{"compound": "BeTe5Zn4", "space_group": "R3m", "system": "zinc-site bismuth (site 3 of 4), substitution level 1/16", "method": "PBEsol", "substitution energy [eV]": 2.65}